Simulation summary

bare Mo(110), reaction F* + H* → HF (ligand's removal by adsorbed hydrogen; following HF → F* + H*), 1.12 nm² cell
functional: r2SCAN+rVV10
Bader charge of the reacting F atom at the transition state: -0.70 e
Bader charge of the reacting H atom at the transition state: 0.22 e

bare Cu(111), etch step HF(g) → F (on 3 Cu) + H (on 3 Cu) (HF breaking its H-F bond), 0.88 nm² cell
functional: r2SCAN+rVV10
Bader charge of the reacting F atom at the transition state: -0.67 e
Bader charge of the reacting H atom at the transition state: 0.14 e